Calculations on orthorhombic TlLi2F5 (Cmcm) with r2SCAN yield an energy separation between the two highest valence bands of 0.21 eV.
Calculations on monoclinic BiInK2O (P21/m) with r²SCAN+rVV10 yield an energy separation between the two highest valence bands of 0.56 eV.
Calculations on tetragonal ordered Li2Se0.5S0.5 (P4/mmm) with r2SCAN yield an energy separation between the two highest valence bands of 0.00 eV.
Calculations on LaPS4 (P21/m) with r²SCAN+rVV10 yield an energy separation between the two highest valence bands of 0.00 eV.
With r2SCAN, we obtain for orthorhombic PtZnMgO4 (Imma) an energy separation between the two highest valence bands of 0.37 eV.
With r2SCAN, we obtain for monoclinic InAg3F6 (P21/c) an energy separation between the two highest valence bands of 0.00 eV.
Calculations on monoclinic barium diselenite (P21/c) with r2SCAN yield an energy separation between the two highest valence bands of 0.00 eV.
With r2SCAN, we obtain for Sb2OSe2 (Cmc21) an energy separation between the two highest valence bands of 0.52 eV.
With r²SCAN+rVV10, we obtain for hexagonal cadmium hydroxide an energy separation between the two highest valence bands of 0.00 eV.
With r²SCAN+rVV10, we obtain for C4H4N6O4 (P21/c) an energy separation between the two highest valence bands of 0.00 eV.
Calculations on KBeGaCl4 (P21/m) with r²SCAN+rVV10 yield an energy separation between the two highest valence bands of 0.00 eV.
Calculations on monoclinic Mg2Ge3O8 (C2/m) with r2SCAN yield an energy separation between the two highest valence bands of 0.03 eV.
With r2SCAN, we obtain for Rb2(NH3)2C2 (C2/m) an energy separation between the two highest valence bands of 0.06 eV.
Calculations on monoclinic Zn2Rb2Cs4O5 (C2/m) with r2SCAN yield an energy separation between the two highest valence bands of 0.00 eV.
With r2SCAN, we obtain for PbCd2HfO6 (R3) an energy separation between the two highest valence bands of 0.00 eV.
With r2SCAN, we obtain for Na6PdP2 (R-3m) an energy separation between the two highest valence bands of 0.00 eV.
With r²SCAN+rVV10, we obtain for orthorhombic SrRbBr2Cl (Cmcm) an energy separation between the two highest valence bands of 0.04 eV.
With r2SCAN, we obtain for tetragonal Cd2RbCs2F7 (I4/mmm) an energy separation between the two highest valence bands of 0.00 eV.
Calculations on Ir2Pb2O7 pyrochlore with r2SCAN yield an energy separation between the two highest valence bands of 0.00 eV.
With r²SCAN+rVV10, we obtain for Ca4CdSe5 (R-3m) an energy separation between the two highest valence bands of 0.00 eV.
Calculations on C16H21NO2 (P21) with r²SCAN+rVV10 yield an energy separation between the two highest valence bands of 0.00 eV.
With r2SCAN, we obtain for monoclinic LaAuC2O6 (C2/c) an energy separation between the two highest valence bands of 0.00 eV.
Calculations on (C4H6O6)(C4H4N2) (P1) with r²SCAN+rVV10 yield an energy separation between the two highest valence bands of 0.36 eV.
With r²SCAN+rVV10, we obtain for triclinic ordered Sb2Se0.75S2.25 (P-1) an energy separation between the two highest valence bands of 0.00 eV.
Calculations on orthorhombic Nb5YK2O15 (Cmmm) with r2SCAN yield an energy separation between the two highest valence bands of 0.01 eV.
Calculations on CaCu2GeSe4 (I-42m) with r2SCAN yield an energy separation between the two highest valence bands of 0.15 eV.
With r²SCAN+rVV10, we obtain for rhombohedral ordered MgTe0.75Se0.25 (R3m) an energy separation between the two highest valence bands of 0.00 eV.
With r²SCAN+rVV10, we obtain for monoclinic In2SrI4 (C2/m) an energy separation between the two highest valence bands of 0.70 eV.
With r2SCAN, we obtain for trigonal NbBaSbO6 (P-31c) an energy separation between the two highest valence bands of 0.13 eV.
Calculations on monoclinic lanthanum diarsenide (P21/c) with r²SCAN+rVV10 yield an energy separation between the two highest valence bands of 0.53 eV.
Calculations on rhombohedral Li7N2Cl (R-3m) with r2SCAN yield an energy separation between the two highest valence bands of 0.00 eV.
Calculations on tetragonal sodium hexafluoroplatinate (P42/mnm) with r2SCAN yield an energy separation between the two highest valence bands of 0.00 eV.